AlClF2* → AlClF* + F* on Al/Ni-terminated NiAl(110); optB88-vdW//rev-vdW-DF2 (remark: the same calculation in rev-vdW-DF2 missed its lab check); intrinsic activation energy of the surface step, from the adsorbed reactant: 0.78 eV; transition-state energy relative to the gas-phase reactant: -1.18 eV
formation of cyclo[CCH(O)CHCHCHCH2]* and H* from cyclo[CH(O)CHCH2CHCHCH]* on the Rh(211) facet; r2SCAN+rVV10//rev-vdW-DF2 (remark: the same calculation in rev-vdW-DF2 missed its lab check; the slab's lower magnetic state isn't used); intrinsic activation energy of the surface step, from the adsorbed reactant: 0.28 eV
the reaction Al(CH3)Cl* → AlCl* + CH3* on Al/Rh-terminated RhAl(110); r2SCAN+rVV10//rev-vdW-DF2 (remark: the same calculation in rev-vdW-DF2 missed its lab check); intrinsic activation energy of the surface step, from the adsorbed reactant: 0.35 eV
decomposition of surface-bound SiF2N(CH3)2 to N(CH3)2* and SiF2* on Ru/Si-terminated CsCl-type RuSi (110); optB88-vdW//rev-vdW-DF2 (remark: the same calculation in rev-vdW-DF2 missed its lab check); intrinsic activation energy of the surface step, from the adsorbed reactant: 1.00 eV
SiCl2N(CH3)2* → SiClN(CH3)2* + Cl* on Ni/Si-terminated NiSi(111); optB88-vdW//rev-vdW-DF2 (remark: the same calculation in rev-vdW-DF2 missed its lab check); intrinsic activation energy of the surface step, from the adsorbed reactant: 0.88 eV
TiBr4* → TiBr3* + Br* on Si-terminated C54-TiSi2(111) with 17.6 Ti/nm² preadsorbed, periodic surface cell of 1.36 square nanometres; RPBE//rev-vdW-DF2 (remark: the program warned about an electronic state; it may split as it lands); intrinsic activation energy of the surface step, from the adsorbed reactant: 0.01 eV
elementary step CHC* + * → CH* + C* on Cu(111); optB88-vdW//rev-vdW-DF2 (remark: the same calculation in rev-vdW-DF2 missed its lab check; the saddle has no imaginary mode on a rigid slab); intrinsic activation energy of the surface step, from the adsorbed reactant: 2.80 eV
the reaction CCCCC* → CCCC* + C* on Al/Sc-terminated Al3Sc(111); rev-vdW-DF2 (remark: this method missed its lab check); intrinsic activation energy of the surface step, from the adsorbed reactant: 1.47 eV